* AlW in P4/nmm: rev-vdW-DF2 (remark: doubtful: it includes the strain energy of another functional's geometry) formation energy from the elements -0.1 eV atom⁻¹